Calculated properties

rhombohedral Ge₅S₂Se₃ (R3̄m) / LDA (remark: without LO-TO splitting) / top optical phonon 248 cm⁻¹
β-HfMo2O8 (C2/c), -1.5% uniaxial strain along [100] / HSE06 (remark: without LO-TO splitting) / top optical phonon 1076 cm⁻¹